Simulation summary

We ran DFT (r2SCAN) on As_Si at the coincidence interface of Pnma NiSi(010) and WC-type TaN(0001) terminated by Ta (one solute atom per 1.42 nm², matched at 5:19 surface cells, rotated by 7.4°, TaN strained by 3.5% and -3%) (remark: not checked against measurements; an idealized interface, with no sites tried inside the TaN; the host has moments that may be an artifact; the conductor would break within itself first) and found that its surface segregation energy from a substitutional site in bulk NiSi to the TaN fracture surface (negative if favorable) is -2.83 eV. When an O atom (bonded to 2 In and 2 Zn; 3.02 Å from the defect) at an O vacancy with one H 2.6 Å away (charge -1; as H on metal; the missing O was bonded to 2 In and 2 Zn; the metals nearest to the vacant site are In at 1.6 Å, In at 1.9 Å, Zn at 2.6 Å, Zn at 2.7 Å and Zn at 2.9 Å) in amorphous phase of In-Ga-Zn-O with 5:1:6 cation stoichiometry is calculated with DFT (r2SCAN) (remark: not checked against measurements; a learned potential made the glass; it may ionize in a larger cell; metals trap two of the electrons, and in HSE06 such forms are almost never as stable as charge +1; without the cell's charged background, about 0.2 eV higher per unit of positive charge; with the core hole its sign may differ), the initial-state chemical shift of the O 1s binding energy from its mean in the defect-free film is 0.16 eV and the initial-state O 1s core-level shift (CLS) from the same atom's binding energy in the pristine structure is 0.00 eV. We ran DFT (r2SCAN) on a Ga atom (bonded to 4 O; 2.89 Å from the defect) at interstitial H (charge -1; as H on metal; nearest metals Ga at 1.6 Å, In at 1.9 Å, Ga at 2.9 Å, In at 3.3 Å and Ga at 3.4 Å) in amorphous phase of In-Ga-Zn-O with 2:3:1 cation stoichiometry (remark: such values missed their lab check; a learned potential made the glass; usually not the lowest form at this charge; includes a lasting rearrangement of the glass) and found that its ⁷¹Ga NMR quadrupolar coupling parameter C_Q is 15.9 MHz and its quadrupole asymmetry parameter η is 0.44. When the ligand transfer F* + Hhfac → hfac* + HF, which hands hfac to a top Ga atom (originally bonded to 3 N and 3 F) on GaN (0001) slab carrying 0.75 F per top Ga (1.40 nm² cell) is calculated with rev-vdW-DF2//r2SCAN+rVV10 (remark: not checked against measurements; other bonds change too; the polar slab has an unscreened field), the adsorption energy of the reactant in the initial state, negative when bound is -1.44 eV, the reaction energy ΔE = E(separated products) − E(separated reactants) is -0.91 eV, the energy change from the separated reactants to the products as adsorbed, desorption not included is -2.11 eV and the ΔE_des of the gaseous product is 1.20 eV. When the reaction Zr-O-H* + TiCl4 → Zr-O-TiCl3* + HCl (next cycle's ligand exchange; following O-H* + ZrCl4 → O-ZrCl3* + HCl and then O-ZrCl3* + H2O → O-ZrCl2(OH)* + HCl and then O-ZrCl2(OH)* + H2O → O-ZrCl(OH)2* + HCl and then O-ZrCl(OH)2* + H2O → O-Zr(OH)3* + HCl; the grafted Zr is bonded to one O and one OH of the surface) on α-cristobalite SiO2(101) with 4.9 single silanols per nm² (1.63 nm² cell) is calculated with r2SCAN+rVV10 (remark: not checked against measurements; other bonds change too), the reaction energy after byproduct desorption, relative to the separated reactants is -0.29 eV, the net energy change for adsorption plus surface reaction, starting from separated reactants and excluding product desorption is -0.59 eV and the volatile by-product desorption energy is 0.29 eV. When Mg on Al's site next to Zn on Al's site in α-Al2O3 [R-3c] (charge -1, spin 1/2, about C1 symmetry, nucleus: O with 3 Al at 1.83 to 1.96 Å and 1 Zn at 2.12 Å, 2.52 Å from the atom with the most spin) is calculated with PBEsol on HSE06 geometries (remark: HSE06, which gave the structure, may spread the hole too far), the ¹⁷O isotropic hyperfine coupling constant is -6.69 MHz, the ¹⁷O dipolar hyperfine coupling T (A∥ = a_iso + 2T) is -14.5 MHz, the C_Q(¹⁷O) is 1.47 MHz and the Voronoi spin population of the atom is 0.090 electrons. We ran ωB97M-V/SMD//B3LYP-D4 on the third saddle point along the aqueous-phase hydrolysis of the Si-N bond of the Si(OH)3-NHSi(NH2)3 cluster (silicon nitride model) (3 further explicit waters, in pure water, associative path; at this point: Si-N breaks) and found that its Wiberg bond index of the Si–N bond to the leaving group is 0.22, its intrinsic atomic orbital partial charge on the central silicon atom is 1.88 e and its IAO atomic charge on the departing N atom is -0.98 e. We ran HISS on a Si dangling bond (backed by two Si and one Ge, a model of the Pb1 centre) near the interface of SiO2 on Si0.75Ge0.25(001) pseudomorphic to Si (1.0 Å into the Si0.75Ge0.25 from interface 1, total charge -1, reaction: Si-H → bare Si + H in a nearby bond) (remark: one path at one site in one model; the products have a lower arrangement; the same calculation in HSE06 missed its lab check) and found that its energy of the final state relative to the neutral passivated site alone and an electron at the conduction edge of Si0.75Ge0.25 is 2.79 eV. When Be migration by the interstitial mechanism in NbSi2 [P6222] is calculated with RPBE on r2SCAN geometries (remark: not checked against measurements), the migration barrier E_m (∥ [100]) is 1.60 eV, the migration barrier in all three dimensions is 1.93 eV and the transition-state solution energy of Be, highest saddle, vs. elemental bulk Be is 2.89 eV. When a Cl atom (bonded to Mo; accepting an H bond from O) of intact adsorbed MoO2Cl2 on hexagonal La2O3(0001) hydroxylated to 10.0 OH groups/nm² (coverage 0.83 per nm²) is calculated with r2SCAN on r2SCAN+rVV10 geometries (remark: one of several forms of this termination; the surface is metastable, as it has a lower form; partly dissociated, with a bond stretched by over 18%; a bond of the surface opens), the ground-state q_Bader(Cl) is -0.59 e. We ran DFT (r2SCAN) on Ca on Ge's site in zinc-blende GeSi [F-43m] and found that its net atomic charge of Ca from Bader analysis, defect charge state +1 is 1.33 e. We ran PBE0-D3(BJ)//ωB97X-D3(BJ) on the gas-phase abstraction Ir(acac)(CO)2 + O → Ir(CH3C(O)CHC(CH2)O)(CO)2 + OH (acac: acetylacetonate) (remark: the same calculation in ωB97M-V missed its lab check on activation energies) and found that its enthalpy of the activated complex at 298 K relative to the separated-reactant asymptote (triplet route, elementary step 1 of 2) is 0.2 kJ/mol. When the reaction H(surface) + HBr(g) → Br(surface) + H2(g) on Ge(110):H, one H on each top Ge atom, after substituting Br for 8.8 H per nm² (1.36 nm² cell) is calculated with rev-vdW-DF2//r2SCAN+rVV10 (remark: r2SCAN+rVV10 missed its lab check on metals; a rebuilt layer, which a real surface needn't reach), the mean ΔE_rxn from zero up to this coverage is -0.65 eV and the average reaction energy from 6.6 per nm² to this coverage is -0.43 eV. We ran DFT (r2SCAN) on an In atom (with a share of the trapped electrons; neighbours O at 2.13, 2.13 and 2.33 Å; H at 2.24 Å; nearest metal In at 2.73 Å; 1.71 Å from the defect) at an O vacancy holding one H (charge -1; as H on metal; the missing O was bonded to 3 In; nearest metals In at 1.7 Å, In at 2.3 Å, In at 2.5 Å, In at 3.0 Å and In at 3.0 Å) in amorphous InZnO_x (In/Zn = 2/1) (remark: such values missed their lab check, which had only other elements; a learned potential made the glass; the structure isn't a minimum in HSE06; it may ionize in a larger cell; metals trap two of the electrons, and in HSE06 such forms are almost never as stable as charge +1) and found that its ¹¹⁵In quadrupolar coupling constant C_Q is -347 MHz and its quadrupole asymmetry parameter η is 0.51. We ran r2SCAN on r2SCAN+rVV10 geometries on a Zn atom (bonded to 2 C, and to O of the surface) of intact adsorbed ZnEt2 on OH-terminated MgO(111) with a bridging OH density of 13.1 nm⁻² (coverage 1.09 per nm²) and found that its ground-state q_Bader(Zn) is 0.88 e, its Bader charge on core-ionised Zn, counting the hole's positive charge is 1.42 e and its Bader electron gain ΔN of the adsorbate in response to core ionization (overestimates the transferred charge) is 0.14. When an In atom (with a share of the trapped electrons; neighbours O at 2.13, 2.27, 2.31, 2.34 and 2.49 Å; nearest metal Zn at 2.78 Å; 1.79 Å from the defect) at an O vacancy with one H 2.3 Å away (charge -1; as H on metal; the missing O was bonded to 1 In and 2 Zn; the metals nearest to the vacant site are Zn at 1.5 Å, Zn at 1.6 Å, In at 1.8 Å, In at 3.0 Å and In at 3.7 Å) in amorphous In-Zn oxide (In:Zn = 5:1) is calculated with r2SCAN ΔSCF (remark: not checked against measurements; a learned potential made the glass; it may ionize in a larger cell; metals trap two of the electrons, and in HSE06 such forms are almost never as stable as charge +1; without the cell's charged background, about 0.2 eV higher per unit of positive charge), the In 3d XPS binding energy shift vs. the mean over In atoms in the defect-free film is -0.34 eV.